Relaxed structures from a DFT study of ZrS2 (P-3m1); 1T polytype, in shear on (0001) along [2-1-10]

They can include metastable forms, forms that only their symmetry keeps from distorting, and reference structures, such as a clean host or a free molecule. Many lattices were held, and may come from another functional.

The crystal (ZrS2), relaxed in r2SCAN+rVV10 with its shear strain held at 1.4% and its other strains free:
{"group": "P-1", "cell": {"a": 3.675, "b": 3.676, "c": 5.859, "alpha": 89.2, "beta": 89.59, "gamma": 60.03}, "sites": [["S", "2i", 0.3332, 0.3282, 0.2461], ["Zr", "1a", 0, 0, 0]]}

The crystal (ZrS2), relaxed in r2SCAN+rVV10 with its shear strain held at 3.5% and its other strains free:
{"group": "P-1", "cell": {"a": 3.673, "b": 3.675, "c": 5.875, "alpha": 88.0, "beta": 88.79, "gamma": 60.08}, "sites": [["S", "2i", 0.3314, 0.3214, 0.2455], ["Zr", "1a", 0, 0, 0]]}

The crystal (ZrS2), relaxed in r2SCAN+rVV10 with its shear strain held at 7% and its other strains free:
{"group": "P-1", "cell": {"a": 3.672, "b": 3.674, "c": 5.923, "alpha": 86.03, "beta": 87.19, "gamma": 60.15}, "sites": [["S", "2i", 0.3258, 0.3111, 0.244], ["Zr", "1a", 0, 0, 0]]}

The crystal (ZrS2), relaxed in r2SCAN+rVV10 with its shear strain held at 10.5% and its other strains free:
{"group": "P-1", "cell": {"a": 3.672, "b": 3.675, "c": 5.989, "alpha": 84.11, "beta": 85.31, "gamma": 60.17}, "sites": [["S", "2i", 0.3174, 0.302, 0.242], ["Zr", "1a", 0, 0, 0]]}

The crystal (ZrS2), relaxed in r2SCAN+rVV10 with its shear strain held at 14% and its other strains free:
{"group": "P-1", "cell": {"a": 3.673, "b": 3.674, "c": 6.054, "alpha": 82.22, "beta": 83.1, "gamma": 60.19}, "sites": [["S", "2i", 0.3058, 0.2944, 0.2406], ["Zr", "1a", 0, 0, 0]]}

The crystal (ZrS2), relaxed in r2SCAN+rVV10 with its shear strain held at 5.25% and its other strains free:
{"group": "P-1", "cell": {"a": 3.673, "b": 3.675, "c": 5.895, "alpha": 87.01, "beta": 88.03, "gamma": 60.11}, "sites": [["S", "2i", 0.329, 0.3161, 0.2448], ["Zr", "1a", 0, 0, 0]]}

The crystal (ZrS2), relaxed in r2SCAN+rVV10 with its shear strain held at 6.12% and its other strains free:
{"group": "P-1", "cell": {"a": 3.672, "b": 3.675, "c": 5.908, "alpha": 86.52, "beta": 87.62, "gamma": 60.13}, "sites": [["S", "2i", 0.3275, 0.3136, 0.2444], ["Zr", "1a", 0, 0, 0]]}

The crystal (ZrS2), relaxed in r2SCAN+rVV10 with its shear strain held at 9.6% and its other strains free:
{"group": "P-1", "cell": {"a": 3.672, "b": 3.674, "c": 5.97, "alpha": 84.59, "beta": 85.77, "gamma": 60.18}, "sites": [["S", "2i", 0.3194, 0.3045, 0.2426], ["Zr", "1a", 0, 0, 0]]}

The crystal (ZrS2), relaxed in r2SCAN+rVV10 with its shear strain held at 8.7% and its other strains free:
{"group": "P-1", "cell": {"a": 3.672, "b": 3.675, "c": 5.955, "alpha": 85.09, "beta": 86.34, "gamma": 60.16}, "sites": [["S", "2i", 0.3224, 0.3064, 0.243], ["Zr", "1a", 0, 0, 0]]}

The crystal (ZrS2), relaxed in rev-vdW-DF2 with its shear strain held at 1.4% and its other strains free:
{"group": "P-1", "cell": {"a": 3.655, "b": 3.656, "c": 5.823, "alpha": 89.2, "beta": 89.59, "gamma": 60.03}, "sites": [["S", "2i", 0.3332, 0.3282, 0.2506], ["Zr", "1a", 0, 0, 0]]}

The crystal (ZrS2), relaxed in rev-vdW-DF2 with its shear strain held at 3.5% and its other strains free:
{"group": "P-1", "cell": {"a": 3.653, "b": 3.656, "c": 5.839, "alpha": 88.0, "beta": 88.82, "gamma": 60.09}, "sites": [["S", "2i", 0.3317, 0.321, 0.2501], ["Zr", "1a", 0, 0, 0]]}

The crystal (ZrS2), relaxed in rev-vdW-DF2 with its shear strain held at 7% and its other strains free:
{"group": "P-1", "cell": {"a": 3.652, "b": 3.655, "c": 5.886, "alpha": 86.03, "beta": 87.27, "gamma": 60.15}, "sites": [["S", "2i", 0.3265, 0.3104, 0.2484], ["Zr", "1a", 0, 0, 0]]}

The crystal (ZrS2), relaxed in rev-vdW-DF2 with its shear strain held at 10.5% and its other strains free:
{"group": "P-1", "cell": {"a": 3.652, "b": 3.655, "c": 5.952, "alpha": 84.11, "beta": 85.46, "gamma": 60.19}, "sites": [["S", "2i", 0.3186, 0.3009, 0.2464], ["Zr", "1a", 0, 0, 0]]}

The crystal (ZrS2), relaxed in rev-vdW-DF2 with its shear strain held at 14% and its other strains free:
{"group": "P-1", "cell": {"a": 3.654, "b": 3.655, "c": 6.023, "alpha": 82.22, "beta": 83.38, "gamma": 60.2}, "sites": [["S", "2i", 0.3079, 0.2927, 0.2446], ["Zr", "1a", 0, 0, 0]]}

The crystal (ZrS2), relaxed in rev-vdW-DF2 with its shear strain held at 8.75% and its other strains free:
{"group": "P-1", "cell": {"a": 3.652, "b": 3.655, "c": 5.917, "alpha": 85.06, "beta": 86.43, "gamma": 60.18}, "sites": [["S", "2i", 0.3231, 0.3054, 0.2475], ["Zr", "1a", 0, 0, 0]]}

The crystal (ZrS2), relaxed in optB88-vdW with its shear strain held at 1.4% and its other strains free:
{"group": "P-1", "cell": {"a": 3.677, "b": 3.678, "c": 5.864, "alpha": 89.2, "beta": 89.59, "gamma": 60.03}, "sites": [["S", "2i", 0.3332, 0.3282, 0.2484], ["Zr", "1a", 0, 0, 0]]}

The crystal (ZrS2), relaxed in optB88-vdW with its shear strain held at 3.5% and its other strains free:
{"group": "P-1", "cell": {"a": 3.675, "b": 3.677, "c": 5.88, "alpha": 88.0, "beta": 88.81, "gamma": 60.08}, "sites": [["S", "2i", 0.3316, 0.3212, 0.2479], ["Zr", "1a", 0, 0, 0]]}

The crystal (ZrS2), relaxed in optB88-vdW with its shear strain held at 7% and its other strains free:
{"group": "P-1", "cell": {"a": 3.673, "b": 3.676, "c": 5.926, "alpha": 86.03, "beta": 87.24, "gamma": 60.15}, "sites": [["S", "2i", 0.3262, 0.3107, 0.2464], ["Zr", "1a", 0, 0, 0]]}

The crystal (ZrS2), relaxed in optB88-vdW with its shear strain held at 10.5% and its other strains free:
{"group": "P-1", "cell": {"a": 3.674, "b": 3.676, "c": 5.988, "alpha": 84.1, "beta": 85.39, "gamma": 60.19}, "sites": [["S", "2i", 0.3181, 0.3013, 0.2445], ["Zr", "1a", 0, 0, 0]]}

The crystal (ZrS2), relaxed in optB88-vdW with its shear strain held at 14% and its other strains free:
{"group": "P-1", "cell": {"a": 3.674, "b": 3.676, "c": 6.056, "alpha": 82.21, "beta": 83.29, "gamma": 60.2}, "sites": [["S", "2i", 0.3073, 0.2932, 0.2429], ["Zr", "1a", 0, 0, 0]]}

The crystal (ZrS2), relaxed in optB88-vdW with its shear strain held at 8.75% and its other strains free:
{"group": "P-1", "cell": {"a": 3.673, "b": 3.676, "c": 5.954, "alpha": 85.06, "beta": 86.36, "gamma": 60.18}, "sites": [["S", "2i", 0.3226, 0.3058, 0.2455], ["Zr", "1a", 0, 0, 0]]}
